formula & space group & functional & result \\
\hline
RbLiNpCl$_{5}$ & No. 15 & HSE06 hybrid DFT & calculated smallest direct band-gap energy E$_{g}$,dir 3.86 eV \\
C$_{12}$H$_{9}$ClMnN$_{8}$ & No. 2 & r2SCAN+rVV10 & number of electrons in occupied 3d states per Mn atom 5.2; barycentre of the filled part of the Mn 3d band referenced to the valence band edge E$_{v}$ -2.07 eV; number of electrons in occupied 2p states per C atom 2.6; barycentre of the filled part of the C 2p band referenced to the valence band edge E$_{v}$ -5.96 eV; number of electrons in occupied 2p states per N atom 3.3; barycentre of the filled part of the N 2p band referenced to the valence band edge E$_{v}$ -5.49 eV \\
InGaF6 & P-31c & r2SCAN meta-GGA & conduction-band density-of-states effective mass 0.50 mₑ; 300 K effective density of conduction-band states N$_{C}$ 8.8e+18 cm⁻³; spacing of the two lowest CBs 1.79 eV; hole effective mass m$_{p}$* 12 mₑ; m$_{dh}$* 14 mₑ; effective density of states in the valence band at 300 K 1.3e+21 cm⁻³ \\
La$_{2}$Ir$_{4}$Ga$_{3}$Al & No. 115 & r2SCAN meta-GGA & mean atomic volume 18.9 Å³/atom \\
Sr2Pt3Zn6 & P-62m & r2SCAN meta-GGA & density of electronic states at ε$_{F}$ 0.34 per eV per atom \\
Ca$_{2}$AgGa$_{2}$ & No. 12 & r2SCAN meta-GGA & electric field gradient V$_{zz}$ at Ag 6.52 ×10²¹ V/m²; (V$_{xx}$ − V$_{yy}$)/V$_{zz}$ at the Ag site 0.64 \\
Ca2PtInO6 & P21/c & r2SCAN meta-GGA & net magnetic moment μ 0.09 Bohr magnetons per atom \\
FrLiMgPo$_{2}$ & No. 119 & r2SCAN+rVV10 & mean atomic volume 36.0 Å³/atom \\
Rb$_{3}$KAg$_{2}$As$_{2}$ & No. 6 & r2SCAN+rVV10 & CBM effective mass 0.42 mₑ \\
UNCl & No. 12 & r2SCAN+rVV10 & shortest U–N bond length 2.26 Å; shortest U–Cl bond length 2.89 Å \\
Na$_{2}$YGaI$_{6}$ & No. 146 & r2SCAN+rVV10 & mean Bader charge on sodium atoms 0.87 e; mean Bader charge on yttrium atoms 1.98 e; mean Bader charge on gallium atoms 0.58 e; mean Bader charge on iodine atoms -0.72 e \\
Cs$_{3}$TeO$_{3}$F$_{3}$ & No. 146 & r2SCAN meta-GGA & shortest Te–O bond length 1.84 Å; shortest Te–F bond length 2.02 Å; shortest Cs–O bond length 2.83 Å \\
HfP$_{2}$S$_{6}$ & No. 146 & HSE06 hybrid DFT & calculated smallest direct band-gap energy E$_{g}$,dir 2.96 eV; calculated SOC-corrected band gap 2.87 eV; calculated smallest direct gap including spin–orbit coupling (SOC) 2.92 eV \\
AgAu$_{6}$In & No. 38 & r2SCAN meta-GGA & color coordinate L* 87; a* 0.00; b* value 15; CIELAB chroma 15 \\
Li$_{4}$PbO$_{4}$ & No. 63 & r2SCAN meta-GGA & a-axis hole mass m$_{h}$,a 4.0 mₑ; hole effective mass along c 4.1 mₑ; hole effective mass along the b axis 4.4 mₑ \\
Ba4CaS5 & R-3m & r2SCAN+rVV10 & electric field gradient V$_{zz}$ at Ca 1.22 ×10²¹ V/m²; (V$_{xx}$ − V$_{yy}$)/V$_{zz}$ at the Ca site 0.00; unsigned quadrupole coupling constant (QCC) of Ca 1.20 MHz; max. NQR freq. (Ca) 0.258 MHz \\